DFT results

cubic KNaZn$_{2}$F$_{6}$ (space group Fm$\bar{3}$m, No. 225) (uniaxial strain ∥ [001]: -1.5%) was studied in GGA-PBE, where its elastic strain energy equals 1.164 meV/atom and its σ (uniaxial, tension positive) equals -1.599 GPa.
Within GGA-PBE, monoclinic Cs$_{2}$ClBr (space group C2/m, No. 12) (biaxially strained by -0.8% in the (001) plane) is found to have an elastic strain energy of 0.468 meV/atom and a mean in-plane stress (negative in compression) of -0.164 GPa.
hexagonal Co$_{2}$AgAu (space group P$\bar{6}$m2, No. 187) ([1$\bar{1}$00] axis strained by +2.25%, remaining dimensions unchanged) was studied in MACE-MPA-0 (machine-learned potential), where its elastic strain energy equals 5.084 meV/atom and its σ (uniaxial, tension positive) equals 4.681 GPa.
ZnSiO3 (space group Imm2) (started as Cm) was studied in r²SCAN+rVV10 (remark: doubtful: it includes the strain energy of another functional's geometry), where its formation energy per atom equals -2.39 eV/atom. In the lab, ZnSiO3 (phase not stated) shows a formation enthalpy of -1260 kJ/mol, or -2.612 eV/atom (298 K).
berlinite (AlPO4) (space group P3121) was studied in r²SCAN (remark: doubtful), where its hole effective mass (harmonic mean over directions) equals 3.863 m₀.
Within r²SCAN, hexagonal La$_{2}$In (space group P6$_{3}$/mmc, No. 194) (biaxially strained by +2% in the (0001) plane) is found to have a lattice strain perpendicular to the (0001) planes of -1.173 %.
Within GGA-PBE, monoclinic Na$_{5}$Cl$_{3}$I$_{2}$ (space group C2/m, No. 12) (biaxially strained by +1% in the (001) plane) is found to have a lattice parameter along the a axis of 14.24 angstrom, a b of 4.327 angstrom, a cell length c of 10.51 angstrom, a theoretical density of 2.807 g/cm3, an average nearest-neighbour interatomic distance of 2.899 angstrom and a smallest first-neighbour distance of sodium of 2.783 angstrom.
rhombohedral In$_{3}$AlSb$_{4}$ (space group R3m, No. 160) (biaxially strained by +4.5% in the (0001) plane) was studied in PET-OMat-S (machine-learned potential), where its mean atomic volume equals 37.2 Å3/atom.
A 2D sheet of Bi$_{2}$Ga$_{2}$As$_{3}$Br$_{3}$ (lattice fixed to that of Bi$_{2}$In$_{2}$As$_{3}$Br$_{3}$) was studied in LDA, where its calculated band-gap energy equals 0.58 eV.
Within GGA-PBEsol, orthorhombic MgSiAs$_{2}$ (magnesium silicon arsenide) (space group Pna2$_{1}$, No. 33) is found to have a lowest q = 0 optical phonon frequency ν$_{opt}$ (minus sign if imaginary) of 56.13 cm^-1, a one-third of the trace of the high-frequency dielectric tensor of 10.18 and a n$_{∞}$ (orientational average) of 3.190.
tetragonal Li$_{2}$CdNb$_{2}$O$_{7}$ (space group I4/mmm, No. 139) (lattice fixed to that of Li$_{2}$SrNb$_{2}$O$_{7}$) was studied in WC, where its electron effective mass m* equals 0.43 m₀.
Within r²SCAN, trigonal ScAlP$_{2}$ (space group P3m1, No. 156) (at 2 GPa) is found to have a mean atomic volume of 22.7 Å3/atom.